DFT results

Q: What does DD-PBE0 on HSE06 geometries give for Li replacing Zr (Li_{Zr}) in baddeleyite (ZrO2) (charge -2, spin 1/2, about C1 symmetry, nucleus: Zr with 7 O at 2.03 to 2.25 Å, 2.17 Å from the atom with the most spin) (remark: this charge is never the stable one; the isotropic part is numerically unsure by about 3 MHz; the isotropic part lacks core polarization)?
A: The ⁹¹Zr isotropic hyperfine coupling constant is 11.6 MHz.